Calculated properties

Compound	Space group	Case	Functional	Remark	Result	experiment
scheelite ScVO₄ (101)	-	4.4 Å film	HSE06 hybrid DFT	-	surface energy per unit area 0.37 J/m2	-
AlB₂ (aluminum boride)	P6/mmm, no. 191	Zr_Al defect, 1 in 18	BEEF-vdW	-	mean density of states in a window of roughly ±0.4 eV centred on EF 0.114 states/eV per atom	-
TiNb₂CN₂ (110)	I4/mmm, no. 139	6.5 Å film	HSE06 hybrid DFT	-	workfunction 2.84 eV	-
In₂Ga₄As₃Sb₃	P31m, no. 157	-	HISS+SOC	-	calculated minimum direct band gap 0.333 eV	-
Sr6Te3S2Se	C2	-	DFT-LDA	doubtful: it includes the strain energy of another functional's geometry	ΔEf -2.08 eV/atom	-
CdHgSSe	Pm	-	GW (G0W0@r2SCAN)	doubtful: the k-mesh, or the interpolation on it, may be too coarse	calculated largest eigenvalue gap in the neighborhood of the Fermi level 0.388 eV; calculated occupied-unoccupied gap 0.388 eV	-
BaAg₂GeS₄ (001)	I222, no. 23	11.9 Å film	HSE06 hybrid DFT	-	calculated band gap 2.30 eV	bulk BaAg2GeS4 (tetragonal, I-42m): band gap 2.12 eV
SiSn	P2/m	neutral Sn interstitial, 24-atom cell	DFT (PBEsol)	-	mean density of states in a window of roughly ±0.4 eV centred on EF 0.375 states/eV per atom	-
AuGa	Pnma	Si substituting for Ga, 25% Si	r2SCAN meta-GGA	-	mean density of states in a window of roughly ±0.4 eV centred on EF 0.270 states/eV per atom	-
MoCo2Ni	Fmmm	-	EAM (force field)	doubtful: it relaxed to a cell whose proportions differ from the given one's by over 8%	elastic modulus C11 112.8 GPa; elastic modulus C12 195.0 GPa; elastic modulus C13 137.2 GPa; elastic modulus C33 195.1 GPa; elastic modulus C44 85.16 GPa	-
WSi2C3	Imm2	(010) surface, 4.8 Å film	HISS	-	mean density of states in a window of roughly ±0.2 eV centred on EF 0.088 states/eV per atom	-
Ba₂Ta₂O₇ (barium tantalum oxide)	Cmcm, no. 63	K_Ba defect (12-fold site), 1 in 8	r2SCAN+D3(BJ)	-	M_tot per cell 0.930 Bohr magnetons; maximum spin magnetic moment on a single atom 0.059 Bohr magnetons	-
Ru₂AlSi (ruthenium aluminum silicide)	P4/mmm, no. 123	(110)-oriented surface, 4.1 Å film	HSE06 hybrid DFT	-	workfunction 4.71 eV	-
Ca-Ir-Ag compound Ca₆IrAg₅	Cmmm, no. 65	(100)-oriented surface, 7.6 Å film	HSE06 hybrid DFT	doubtful	mean density of states in a window of roughly ±0.2 eV centred on EF 0.355 states/eV per atom	-
GeSiO₄ (001)	P2₁/c, no. 14	7.0 Å film	AM05	-	electron affinity χ 3.96 eV	-
Sc-Nb-Pd compound ScNbPd₁₄	P4/mmm, no. 123	V_Pd⁰ defect (site 1 of 5), 32-atom cell, from the pure elements	HSE06 hybrid DFT	doubtful: it includes the strain energy of another functional's geometry	formation enthalpy 1.52 eV	-
BaZnAlSi₂ (barium zinc aluminum silicide)	I4̄m2, no. 119	V_Si⁰ defect, 25-atom cell	r2SCAN meta-GGA	-	mean radial shift ⟨Δr⟩ of the defect's first neighbours (negative if inward) 0.022 Å; maximum displacement of a host atom from its unrelaxed position 0.153 Å	-
BeAg₂SnTe₄ (beryllium silver tin telluride)	I4̄2m, no. 121	(100)-oriented surface, 15.1 Å film	DFT (PBEsol)	-	surface energy per unit area 0.47 J/m2	-
FrVTe2	C2/c	(001) surface, 8.5 Å film	HISS	-	magnetic moment per atom 0.50 Bohr magnetons per atom	-
Zr-Fe-Bi compound Zr₆FeBi₂	P31m, no. 157	Sn_Bi defect, 1 in 6	DFT (PBEsol)	-	substitutional energy -0.29 eV	-
WFeIr2	I4/mmm	(100) surface, 3.8 Å film	DFT (PBEsol)	-	surface energy per unit area 3.40 J/m2	-
Ti₄NbCN₄	I4/mmm, no. 139	V_Ti⁰ defect (next to 6 N), 50-atom cell	r2SCAN+SOC	-	mean density of states in a window of roughly ±0.4 eV centred on EF 0.363 states/eV per atom	-
Hf-Zr-Cu compound Hf₅ZrCu₁₀	I4mm, no. 107	-	SOGGA	doubtful: it includes the strain energy of another functional's geometry	ΔEf -0.12 eV/atom	-
Ta2MoCrN4	P-6m2	V substituting for Cr, 1 in 4	r2SCAN meta-GGA	-	a 2.843 Å; c-axis lattice parameter 11.33 Å; mean dopant-site bond length (CN = 6) 2.068 Å; change in cell volume per atom 0.236 %	-